| crystal | method | remark | result |
|---|---|---|---|
| cyclo[CCH(O)CHCHCH]* + O* → cyclo[CCCH(O)CHCH]* + OH* on Ru(10-15) | harmonic transition-state theory on optB88-vdW//rev-vdW-DF2 | the same calculation in rev-vdW-DF2 missed its lab check on barriers | log10(kf/s⁻¹) at 200 °C, per site at unit coverages -3.0; log10(kf/s⁻¹) at 300 °C, per site at unit coverages -0.2; log10(kf/s⁻¹) at 400 °C, per site at unit coverages 1.7; log10 of the reverse reaction rate per site in s⁻¹ at unit coverages and 300 °C 1.5 |
| the reaction MoO(OH)Cl2* → MoOCl2* + OH* on Mo(110) | harmonic transition-state theory on optB88-vdW//rev-vdW-DF2 | the same calculation in rev-vdW-DF2 missed its lab check on barriers; the saddle has no imaginary mode on a rigid slab; further bonds break past the saddle | log10 of the forward rate constant in s⁻¹ at 200 °C 8.3; log10 of the forward rate constant in s⁻¹ at 300 °C 9.1; log10 of the forward rate constant in s⁻¹ at 400 °C 9.7; log10 of the reverse reaction rate per site in s⁻¹ at unit coverages and 300 °C 6.3 |